Simulation summary

| Compound | System | Method | Remark | (+1/0) charge transition level above the VBM of 4H-SiC [eV] |
|---|---|---|---|---|
| O vacancy with added Cl near the interface of nitrided SiO2 on the polar faces of 4H-SiC | nitrided SiO₂/4H-SiC(0001) Si-face interface 1, 0.9 Å into the amorphous SiO₂ | TASK | one site in one model; the same calculation in HSE06 missed its lab check | 2.33 |